We ran DFT-r2SCAN on LaNi [Cmcm] (+2% biaxial strain in the (001) plane) and found that its V/N is 23.1 Å3/atom. When Mg$_3$La$_3$NiPd$_2$ [P-62m] (ε$_{biax}$ = +2% in the (10-10) plane) is calculated with DFT-r2SCAN, the V/N is 23.9 Å3/atom. When Cu$_2$InSn [Amm2] is calculated with DFT-PBEsol, the V/N is 17.5 Å3/atom. When HfRhP [Pnma] (ε$_{biax}$ = +1.5% in the (001) plane) is calculated with DFT-HSE06, the V/N is 15.1 Å3/atom. We ran DFT-r2SCAN on SnGeSc4Te8 [R3m] and found that its V/N is 33.3 Å3/atom. We ran MACE-MPA-0 (machine-learned potential) on Hf3Zr5C4S2O2 [Pm] and found that its V/N is 13.9 Å3/atom. We ran MEAM (force field) on PtNi$_7$ [P-6m2] (under uniaxial strain of +1% in the [11-20] direction) and found that its V/N is 11.6 Å3/atom. We ran rVV10 on La$_2$GeBr$_2$ [R-3m] and found that its V/N is 33.8 Å3/atom.